[r2SCAN] In-Zn-O in the amorphous phase (In:Zn at. ratio 1:5), O atom (bonded to 2 In and 2 Zn; 2.63 Å from the defect) at an O vacancy (charge +2; the missing O was bonded to 2 In and 2 Zn; nearest metals In at 2.2 Å, Zn at 2.2 Å, In at 2.4 Å, Zn at 2.5 Å and Zn at 3.2 Å) (remark: such values missed their lab check; a learned potential made the glass; the structure isn't a minimum in HSE06): ¹⁷O quadrupolar coupling constant C_Q = 2.72 MHz, EFG asymmetry parameter η = 0.85
[r2SCAN] Ga-Zn-O in the amorphous phase (Ga:Zn at. ratio 1:1), Zn atom (neighbours O at 1.95, 1.99, 2.11 and 2.26 Å; nearest metal Ga at 3.04 Å; 3.37 Å from the defect) at an O vacancy (charge +2; the missing O was bonded to 2 Ga and 2 Zn; nearest metals Ga at 1.8 Å, Ga at 2.0 Å, Zn at 2.1 Å, Zn at 2.6 Å and Zn at 3.4 Å) (remark: such values missed their lab check; a learned potential made the glass; the sign means little, as η is near 1): ⁶⁷Zn quadrupolar coupling constant C_Q = -28.9 MHz, EFG asymmetry parameter η = 0.97